Within PBEsol on HSE06 geometries, the point defect N(O) in bixbyite indium oxide [No. 206] (charge 0, spin 1/2, about C1 symmetry, nucleus: In with 1 N at 2.13 Å and 5 O at 2.17 to 2.25 Å, 2.13 Å from the atom with the most spin) is found to have a quadrupole coupling eQVzz/h of ¹¹⁵In of -191 MHz and a net spin on the atom (in its Voronoi cell) of -0.006 electrons.